Simulation summary

Crystal & Space group & Theory & Result \\
\hline
Y4Ir7Si6 & No. 229 & PBE & density 10.91 g/cm³; cohesive energy 6.63 eV/atom; states at Fermi level 0.43 per eV per atom \\
bismuth monobromide (BiBr) & No. 12 & r2SCAN+D4 & net magnetic moment 0.00 μB/atom \\
Gd3SbO3 & C2/m & PBE & largest atomic moment 6.74 μB; magnetisation 0.00 T; lead of parallel spins over the best other order -11 meV per magnetic atom \\
Ba9Pd & No. 11 & r2SCAN & formation energy -0.13 eV/atom \\
PbIBr & I4/m & PBE & volume 49.1 Å³/atom \\
cubic Laves phase NaPt2 & - & r2SCAN & computed band gap 0.00 eV \\
CuGaGe2N4 & No. 82 & r2SCANh & computed band gap 1.45 eV \\
MoAl4 & No. 5 & r2SCAN & net magnetic moment 0.00 μB/atom \\